First-principles data

With r²SCAN+rVV10, we obtain for HfCrSi2C4 (P3m1) (on the lattice of HfTaSi2C4) a calculated band gap of 0.38 eV.
With PET-OMAD-S (machine-learned potential), we obtain for MgTe (R3m) (remark: without LO-TO splitting) a highest zone-center phonon frequency of 264 cm-1.